Crystal & Symmetry & Case & Functional & Remark & Result \\
\hline
Sc3NiZn2 & P4/mmm & - & DFT (LDA) & - & density of states within about 0.2 eV of the Fermi level 0.797 states/eV per atom \\
MgIn2Se4 & I-42m & - & LMBJ & - & calculated widest gap near the Fermi level 2.091 eV; calculated gap between filled and empty levels 2.091 eV \\
Ti3Co2Pd2As4 & Pm & substitutional gold impurity at the palladium site (10-fold site), 1 in 6 & DFT-HSE06 & - & density of states within about 0.4 eV of the Fermi level 0.306 states/eV per atom \\
BiGaO3 & R-3 & - & DFT-PBEsol & doubtful: it relaxed to a cell whose proportions differ from the given one's by over 8%; without LO-TO splitting & highest zone-center phonon frequency 678 cm⁻¹ \\
Hf2RePt & Cmmm & - & DFT-PBEsol & - & elastic Debye temperature 280.5 K \\
Na4OI2(100) & I4/mmm & 4.6 Å film & DFT-PBEsol & - & electron affinity 2.19 eV \\
Zr4CoGa & P4/mcc & - & DFT-r2SCAN & - & lattice constant a 6.544 Å; lattice constant c 5.455 Å; density 7.016 g/cm³; mean distance to the nearest neighbour 2.709 Å; shortest distance between two atoms 2.705 Å \\
MgAg6Bi & P-6m2 & neutral bismuth-on-silver antisite (site 2 of 2), 24-atom cell, from the pure elements & DFT-HSE06 & doubtful: it includes the strain energy of another functional's geometry & formation energy 0.49 eV \\
SrPd2Au4 & I4/mmm & neutral Pd vacancy, 28-atom cell, from the pure elements & BLYP & doubtful: it includes the strain energy of another functional's geometry & formation energy 0.83 eV \\
SiO2 & R-3 & Ga substituting for Si, 16.7% Ga & DFT-r2SCAN & - & net spin moment of the cell 1 μB; largest spin moment on one atom 0.321 μB \\
Ni3Cu(11-20) & R-3m & 6.2 Å film & DFT-HSE06 & - & density of states within about 0.2 eV of the Fermi level 0.246 states/eV per atom; spin polarisation near the Fermi level -0.32 %; largest spin moment on one atom 1.174 μB \\
Na2SO3 & P-3 & neutral Na-on-S antisite, 36-atom cell, from the pure elements & DFT-HSE06 & doubtful: it includes the strain energy of another functional's geometry & formation energy 7.14 eV \\
TaNi6Zn & P4/mmm & substitutional niobium impurity at the tantalum site, 1 in 4 & DFT-PBEsol & - & substitution energy 0.28 eV \\
CoNi2Al2 & - & (001) film, about 7 Å thick (on the ordered crystal's own axes), with Ag for the outermost Ni & TASK & - & net magnetic moment 0.07 μB per atom \\
La7Bi3N2 & I4/mmm & neutral vacancy on the lanthanum sublattice (site 3 of 3), 24-atom cell, from the pure elements & N12 & doubtful: it includes the strain energy of another functional's geometry & formation energy 1.75 eV \\
ScIn2Ga2N5 & R3m & neutral interstitial oxygen atom, 30-atom cell & EV93 & - & calculated widest gap near the Fermi level 1.077 eV; calculated gap between filled and empty levels 1.077 eV \\
Cd3O2S & Cc & Au substituting for Cd (next to 3 O), 1 in 18 & GW (G₀W₀@r2SCAN) & doubtful: the k-mesh, or the interpolation on it, may be too coarse & calculated widest gap near the Fermi level 0.537 eV; calculated gap between filled and empty levels 0.537 eV \\
NaLaTl2I6 & R3 & substitutional indium impurity at the thallium site (site 1 of 2), 25% In & DFT-HSE06 & - & lattice constant a 8.569 Å; mean distance from the doped site to its 6 nearest neighbours 3.521 Å; change in volume per atom -0.216 % \\
CaVF4 & I4_1md & - & PBEsol+DMFT & - & largest lasting moment of a d shell in the paramagnet 2.980 μB; largest instantaneous moment of a d shell 3.010 μB \\
Ta5Si3 & Fmmm & Al substituting for Si (10-fold site), 1 in 12 & DFT-r2SCAN & - & substitution energy 0.58 eV \\
PdAg5 & Cmmm & - & r2SCAN+SOC & doubtful: it includes the strain energy of another functional's geometry & formation energy -0.05 eV per atom \\
LaAuO3 & P21/m & (100) surface, 15.3 Å film & HSEsol & - & electron affinity 1.97 eV \\
Mo2Ru2CN & Pm & neutral vacancy on the ruthenium sublattice (next to 1 C and 2 N), 36-atom cell, from the pure elements & r2SCAN+SOC & doubtful: it includes the strain energy of another functional's geometry & formation energy 1.11 eV \\
Mo4Ni3 & Cmmm & Mn substituting for Mo (15-fold site), 1 in 16 & r2SCAN+rVV10 & - & spin polarisation near the Fermi level -2.01 %; net spin moment of the cell 9.625 μB; largest spin moment on one atom 3.765 μB \\
NbS3-I & - & substitutional bismuth impurity at the niobium site (site 1 of 2), 1 in 8 & DFT-HSE06 & doubtful: it includes the strain energy of another functional's geometry & substitution energy 3.87 eV \\
Hf5Al11 & P4mm & neutral vacancy on the aluminum sublattice (site 4 of 7), 32-atom cell, Hf-rich & vdW-DF3-opt1 & doubtful: it includes the strain energy of another functional's geometry & formation energy 1.20 eV \\
Sr2AuCu(010) & P2_1/m & 8.9 Å film & DFT-r2SCAN & - & surface energy 0.64 J/m² \\
NpFe4Al8 & I4/mmm & substitutional silicon impurity at the aluminum site (14-fold site), 12.5% Si & HISS & - & density of states within about 0.4 eV of the Fermi level 0.283 states/eV per atom; spin polarisation near the Fermi level -30.05 %; net spin moment of the cell 13.71 μB; largest spin moment on one atom 3.584 μB \\
Ag2CdSnSSe3 & Cm & substitutional iodine impurity at the selenium site (site 2 of 2), 1 in 12 & DFT-HSE06 & doubtful: a missing or small moment may come from starting with too little spin, or none & substitution energy 0.87 eV \\
In2Al2P3As & Fmm2 & substitutional tin impurity at the arsenic site, 1 in 4 & DFT (LDA) & - & calculated widest gap near the Fermi level 0.456 eV; calculated gap between filled and empty levels 0.000 eV \\
BeZnS2 & - & (010)-oriented film, about 12 Å thick ({10-10} on the underlying hexagonal axes) & HSEsol & - & electron affinity 2.54 eV \\
Ta3In & Pm-3n & Mg substituting for In, 1 in 8 & DFT-r2SCAN & - & lattice constant a 5.293 Å; mean distance from the doped site to its 12 nearest neighbours 2.929 Å; change in volume per atom -0.276 % \\